Simulation summary

[r2SCAN+rVV10] Y3CuGe2 (Pnma): shear modulus of elasticity = 54 GPa, modulus of elasticity = 134 GPa
[r2SCAN+rVV10] ordered In0.25Ga0.75Sb (P-43m), (110) slab: specific surface energy = 0.6 J/m²
[HSE] Na12Co4NbO4(CO3)4(PO4)3 (P1): mass density = 3.16 g/cm³, E_compound − E_competing phases = 16 meV atom⁻¹
[r²SCAN] V2FeB2 (P4/mbm): shear modulus of elasticity = 202 GPa, modulus of elasticity = 482 GPa